Computed values

We ran r²SCAN on RuTa2Zr2 (#139) and found that its volume per atom is 19 A^3/atom.

We ran r²SCAN on RbClO2 (#63) and found that its volume per atom is 20 A^3/atom.

We ran r²SCAN+U on MnCr2V3(PO4)6 (P1) and found that its volume per atom is 12 A^3/atom.

We ran r²SCAN+rVV10 on C22H30MnN12O8 (#2) and found that its volume per atom is 9 A^3/atom.